{"formula": "thermal ALD of Ni2Al3 on Al-terminated Ni2Al3(10-11) from NiCp(NO), then AlH3(N(CH3)3)", "case": "doses: 10 Pa for 2 s then 100 Pa for 10 s, with 5 s purges", "xc": "a mean-field microkinetic model on r2SCAN+rVV10//rev-vdW-DF2 (worse than guessing on published processes)", "remark": "this model missed its lab check; growth from the precursor alone may be false; the model has no sink for the precursor's carbon, so any that stays limits growth; saturation is unsure, as dense layers rebuild the surface; the cycles deposit an excess of the co-reactant's metal, with solid Al2O3 favoured; the co-reactant alone keeps depositing its own metal; not yet steady", "net GPC (Al, 300 °C) [atoms/nm²]": 1.1e+06, "net GPC (Ni, 300 °C) [atoms/nm²]": 0.00, "net GPC (Al, 400 °C) [atoms/nm²]": 1.1e+07, "net GPC (Ni, 400 °C) [atoms/nm²]": 0.042}
{"formula": "thermal ALD of CuAl on Al/Cu-terminated η2-CuAl(001) (axes b < c < a) from Cu(P(CH3)3)(acac), then Al(CH3CH(CH2)CH3)3", "case": "doses: 10 Pa for 2 s then 100 Pa for 10 s, with 5 s purges, acac: acetylacetonate", "xc": "a mean-field microkinetic model on r2SCAN+rVV10//rev-vdW-DF2 (worse than guessing on published processes)", "remark": "this model missed its lab check; growth from the precursor alone may be false; the model has no sink for the precursor's carbon, so any that stays limits growth; saturation is unsure, as dense layers rebuild the surface; no growth of CuAl, with solid Al2O3 favoured; that may be false, as this functional puts deposition too far uphill; the co-reactant alone keeps depositing its own metal", "net GPC (Al, 100 °C) [atoms/nm²]": 0.00, "net GPC (Cu, 100 °C) [atoms/nm²]": 0.00, "net GPC (Al, 200 °C) [atoms/nm²]": 0.00, "net GPC (Cu, 200 °C) [atoms/nm²]": 0.00}
{"formula": "thermal ALD of NiAl on Al/Ni-terminated NiAl(110) from Ni(CH2CHCH2)2, then AlCl3, then H2", "case": "doses: 10 Pa for 2 s then 100 Pa for 10 s then 100 Pa for 10 s, with 5 s purges", "xc": "a mean-field microkinetic model on r2SCAN+rVV10//rev-vdW-DF2 (worse than guessing on published processes)", "remark": "this model missed its lab check; growth from the precursor alone may be false; the model has no sink for the precursor's carbon, so any that stays limits growth; self-limited growth, off the film's composition, with solid C favoured", "net GPC (Al, 200 °C) [atoms/nm²]": 0.013}